compound & space group & system & experiment & method & result \\
\hline
CaSi2O5 & Pbam & - & - & r2SCAN meta-GGA & computed Kane energy parameter of the lowest vertical band-to-band transition 0.00 eV \\
Cu$_3$SI$_2$ & Imm2 & - & - & r2SCAN meta-GGA & volume per atom 23.6 Å³/atom \\
Hf$_2$Ge & I4/mcm & - & - & G0W0 from r²SCAN & G0W0 quasiparticle lifetime of electrons 2 eV above the Fermi level 8.9 fs; G0W0 electron inelastic scattering length at 2 eV 3.6 nm; G0W0 electron inelastic scattering length at 5 eV 0.7 nm; G0W0 hole lifetime at 2 eV 5.2 fs; hole λ$_{inel}$ (2 eV, G₀W₀) 2.2 nm \\
Mg4CoNi2C5 & P-1 & gap: own, wavelength: 193, period: 100, width: 30, height: 150 & - & r²SCAN+rVV10, with independent particles & index of refraction of the film at 193 nm 1.78; 193 nm k value of the film 1.28 \\
Fe4Ni3 & P-1 & - & - & DFT (PBEsol) & mean spin polarization of the phonon-limited electrical conductivity 91 %; phonon-limited current spin polarization P, maximized over direction 92 %; magnitude of the mean phonon-limited current spin polarization 91 %; ρ$_{ph}$(300 K) along the most conductive axis 4.33 μΩ·cm \\
AlGaBaO$_4$ & C2 & (110) surface plane & - & r2SCAN meta-GGA & E$_{surf}$ 1.21 J/m^2 \\
K$_2$BaSnTe$_4$ & I$\bar{4}$2m, tetragonal & - & - & at 0 K, r²SCAN+rVV10 & largest clamped electro-optic coefficient 5.64 pm/V; maximum clamped electro-optic figure of merit n³r 87.6 pm/V; n³r^S/ε in the optimum orientation (ε ∥ applied field) 8.32 pm/V \\
TaBiSr$_2$O$_6$ & C2/m & - & - & r2SCAN meta-GGA & volume per atom 14.8 Å³/atom \\
Cu2GeSeS2 & Cc & temperature: 300 & - & HSE06 hybrid DFT & HSE06 κ$_{ph}$(300 K) along the crystallographic c axis from the Peierls–Boltzmann equation 2.50 W m-1 K-1 \\
hcp yttrium & P6$_3$/mmc & - & density = 4.47 g/cm³ (hcp, 298 K), cohesive energy = 424.7 kJ/mol (heat of sublimation at 298 K) & r2SCAN meta-GGA & crystallographic density D$_x$ 4.38 g/cm^3; E$_{hull}$ (compound itself excluded from the hull) 0 meV/atom; cohesive energy per atom 4.12 eV per atom; total density of states (TDOS) at E$_F$ 0.86 per eV per atom \\
L21 TiFe$_2$Si & - & - & - & r2SCAN meta-GGA & crystallographic density D$_x$ 6.93 g/cm^3; E$_{hull}$ (compound itself excluded from the hull) -37 meV/atom; cohesive energy per atom 5.20 eV per atom \\
indium disilicate & C2/m & wavelength: 589 & - & HSE06 with independent particles, at 589 nm & HSE06 refractive index at 589 nm (for photon energies below the direct gap) 1.74; refractive-index anisotropy Δn at 589 nm from the HSE06 electronic structure (when below the direct energy gap) 0.063 \\